Computed values

Compound	Symmetry	Method	ΔE vs. I4̄2m order [meV per atom]
Hg3ZnTe4	Amm2	MACE-MPA-0 (machine-learned potential)	7.170
CdPbRb₂Te₄	P4₂/mcm	GGA-PBEsol	28.81